DFT results

According to HSE06, SrMg2O3(100) surface (Immm, No. 71) (8.3 Å film) has an average distance from each atom to its closest neighbor of 2.066 Å, a geometric slab thickness excluding atomic radii of 6.986 Å and a shortest interatomic contact of 1.918 Å.
According to r2SCAN, Mg4Pt3(0001) surface (R-3m, No. 166) (14.1 Å film) has an average distance from each atom to its closest neighbor of 2.666 Å, a geometric slab thickness excluding atomic radii of 12.40 Å and a shortest interatomic contact of 2.660 Å.
At the r2SCAN level, the (10-10) surface of YRh4Ga2Al (R-3m) (6.2 Å film) shows an average distance from each atom to its closest neighbor of 2.514 Å, a geometric slab thickness excluding atomic radii of 5.236 Å and a shortest interatomic contact of 2.347 Å.
At the r2SCAN level, CaAs(10-10) surface (P-62m, No. 189) (11.3 Å film) shows an average distance from each atom to its closest neighbor of 2.797 Å, a geometric slab thickness excluding atomic radii of 9.062 Å and a shortest interatomic contact of 2.484 Å.
At the r2SCAN level, the (100) surface of Ru3Ir (Imm2) (4.1 Å film) shows an average distance from each atom to its closest neighbor of 2.466 Å, a geometric slab thickness excluding atomic radii of 2.546 Å and a shortest interatomic contact of 2.426 Å.
At the r2SCAN level, the (110) surface of In2NAs (Pmc21) (6.7 Å film) shows an average distance from each atom to its closest neighbor of 2.212 Å, a geometric slab thickness excluding atomic radii of 5.738 Å and a shortest interatomic contact of 2.049 Å.
According to PBEsol, Ca3Co4Ga2(010) surface (C2/m, No. 12) (8.2 Å film) has an average distance from each atom to its closest neighbor of 2.459 Å, a geometric slab thickness excluding atomic radii of 6.484 Å and a shortest interatomic contact of 2.244 Å.
At the r2SCAN level, La5Ag4Cu(110) surface (P4/mmm, No. 123) (5.2 Å film) shows an average distance from each atom to its closest neighbor of 2.992 Å, a geometric slab thickness excluding atomic radii of 2.914 Å and a shortest interatomic contact of 2.842 Å.
At the HSE06 level, YInV2O8(100) surface (I-4m2, No. 119) (7.0 Å film) shows an average distance from each atom to its closest neighbor of 1.777 Å, a geometric slab thickness excluding atomic radii of 5.976 Å and a shortest interatomic contact of 1.620 Å.
According to r2SCAN, the (001) surface of BaIrAs2 (Cmcm) (6.8 Å film) has an average distance from each atom to its closest neighbor of 2.688 Å, a geometric slab thickness excluding atomic radii of 4.685 Å and a shortest interatomic contact of 2.412 Å.
At the r2SCAN level, W7Ag(100) surface (Cmmm, No. 65) (7.9 Å film) shows an average distance from each atom to its closest neighbor of 2.588 Å, a geometric slab thickness excluding atomic radii of 6.585 Å and a shortest interatomic contact of 2.482 Å.
At the r2SCAN level, the (100) surface of ZrTa2N (P4/nmm) (9.9 Å film) shows an average distance from each atom to its closest neighbor of 2.282 Å, a geometric slab thickness excluding atomic radii of 8.256 Å and a shortest interatomic contact of 1.956 Å.
According to r2SCAN, the (110) surface of InGa2As3 (C2221) (11.0 Å film) has an average distance from each atom to its closest neighbor of 2.520 Å, a geometric slab thickness excluding atomic radii of 9.711 Å and a shortest interatomic contact of 2.423 Å.
At the r2SCAN level, Ge3C(11-20) surface (R-3m, No. 166) (3.6 Å film) shows an average distance from each atom to its closest neighbor of 1.987 Å, a geometric slab thickness excluding atomic radii of 3.305 Å and a shortest interatomic contact of 1.824 Å.
According to r2SCAN, the (001) surface of Ti2TaNb8 (C2/m) (12.3 Å film) has an average distance from each atom to its closest neighbor of 2.700 Å, a geometric slab thickness excluding atomic radii of 11.18 Å and a shortest interatomic contact of 2.622 Å.
At the r2SCAN level, ScPtCu(100) surface (I4mm, No. 107) (6.7 Å film) shows an average distance from each atom to its closest neighbor of 2.620 Å, a geometric slab thickness excluding atomic radii of 4.993 Å and a shortest interatomic contact of 2.591 Å.
According to r2SCAN, the (101) surface of Ca3Ag2Zn (P4/mmm) (3.4 Å film) has an average distance from each atom to its closest neighbor of 3.049 Å, a geometric slab thickness excluding atomic radii of 3.285 Å and a shortest interatomic contact of 2.995 Å.
According to r2SCAN, the (110) surface of CoNiAs (F-43m) (5.7 Å film) has an average distance from each atom to its closest neighbor of 2.273 Å, a geometric slab thickness excluding atomic radii of 3.930 Å and a shortest interatomic contact of 2.244 Å.
According to rev-vdW-DF2, a sheet of VCl3 (R-3, No. 148) (2 layers) has an average distance from each atom to its closest neighbor of 2.368 Å, a thickness d from the bottommost to the topmost atom of 8.494 Å and an average interlayer distance d of 5.767 Å.
At the PBEsol level, CoPd3(100) surface (I4/mmm, No. 139) (7.6 Å film) shows an average distance from each atom to its closest neighbor of 2.578 Å, a geometric slab thickness excluding atomic radii of 5.747 Å and a shortest interatomic contact of 2.544 Å.
According to r2SCAN, Hf2Nb2Zn(110) surface (I4/mmm, No. 139) (7.0 Å film) has an average distance from each atom to its closest neighbor of 2.805 Å, a geometric slab thickness excluding atomic radii of 4.729 Å and a shortest interatomic contact of 2.718 Å.
According to r2SCAN, Mg4Rh2SnGe(11-20) surface (P-6m2, No. 187) (6.6 Å film) has an average distance from each atom to its closest neighbor of 2.636 Å, a geometric slab thickness excluding atomic radii of 4.873 Å and a shortest interatomic contact of 2.354 Å.
According to HSE06, KLi2F3(100) surface (I4/mmm, No. 139) (5.6 Å film) has an average distance from each atom to its closest neighbor of 2.002 Å, a geometric slab thickness excluding atomic radii of 3.920 Å and a shortest interatomic contact of 1.798 Å.
At the r2SCAN level, NbNi2Si2(100) surface (I4/mmm, No. 139) (5.4 Å film) shows an average distance from each atom to its closest neighbor of 2.297 Å, a geometric slab thickness excluding atomic radii of 3.937 Å and a shortest interatomic contact of 2.191 Å.